Calculated properties

single Ga atom adsorbed on Cu(100) by transition-state theory on RPBE with r²SCAN+rVV10's prefactor (remark: the same calculation in r2SCAN+rVV10 missed its lab check on barriers; the prefactor is assumed, and may be tenfold off) => rate per path of exchange with a surface atom (25 °C) 43 s⁻¹, rate per path of exchange with a surface atom (100 °C) 7000 s⁻¹, rate per path of exchange with a surface atom (250 °C) 2.3e+06 s⁻¹, rate per path of exchange with a surface atom (400 °C) 5.7e+07 s⁻¹
single Hf atom adsorbed on Rh(110) by transition-state theory on r²SCAN+rVV10 with PBEsol's prefactor (remark: this method missed its lab check on barriers; the adatom is metastable, as it's lower once it enters or rearranges the surface; the slab's magnetism may be an artefact; the prefactor is assumed, and may be tenfold off) => rate per path of exchange with a surface atom (25 °C) 1.9e+06 s⁻¹, rate per path of exchange with a surface atom (100 °C) 2.8e+07 s⁻¹, rate per path of exchange with a surface atom (250 °C) 5.9e+08 s⁻¹, rate per path of exchange with a surface atom (400 °C) 3.2e+09 s⁻¹